HSE06 gives the point defect Sb_Si (6-fold site) in monoclinic Sn2GeSi3N8 (C2/m, no. 12) (site fraction 1/6) a computed widest gap near the Fermi level of 1.800 eV and a computed gap between filled and empty levels of 0.000 eV. HSE06 gives the point defect Se_S in rhombohedral HgCd4STe4 (R3m, no. 160) (site fraction 1/4) a computed widest gap near the Fermi level of 0.744 eV and a computed gap between filled and empty levels of 0.744 eV. HSE06@PBE predicts that the point defect Sb_Si in alpha-quartz silica (Sb doping level: 11.1%) has a computed widest gap near the Fermi level of 3.420 eV, a computed gap between filled and empty levels of 1.848 eV, a net spin moment of the cell of 1 μB and a largest spin moment on one atom of 0.200 μB. Measurements on undoped SiO2 (hexagonal, P3121) find a band gap of 8.9 eV (direct). HSEsol gives Rh substituting for Sn in SrSnO3 (Imma) (25% Rh) (remark: doubtful) a computed widest gap near the Fermi level of 1.300 eV. As measured, undoped SrSnO3 (Pnma) has a band gap of 4.0 eV (approximate value).